Sn2AuLi (10-10) surface in P-3m1, 3.8 Å thick layer; r²SCAN (remark: doubtful: it includes the strain energy of another functional's geometry); surface energy: 0.56 J/m²
Al2Ga2SiO8 in Cm; PBEsol+D3(BJ); calculated widest gap near the Fermi level: 3.036 eV; calculated gap between filled and empty levels: 3.036 eV
GeSiO4 in C2; HSE; calculated band gap: 6.01 eV
Mo2W2Te5SSe2 in Cm, Sb-on-Te substitution (site 4 of 5), substituted fraction x = 1/10; PBEsol0; calculated widest gap near the Fermi level: 0.587 eV; calculated gap between filled and empty levels: 0.000 eV
PtNi in R-3m; GGA-PBEsol; lattice constant a: 2.677 Å; lattice constant c: 12.56 Å; density: 16.21 g/cm³; mean distance to the nearest neighbour: 2.603 Å; shortest distance between two atoms: 2.603 Å
delafossite PdCoO2 in R-3m; CHGNet 0.3.0 (machine-learned potential); volume: 10.8 Å³ per atom
NiTiGe2 in Pmn21; MACE-MPA-0 (machine-learned potential); volume: 14.8 Å³ per atom
zinc-blende ZnSe in F-43m; DFT-LDA; calculated band gap: 1.05 eV; vs observed: band gap 2.7 eV (zincblende, 298 K)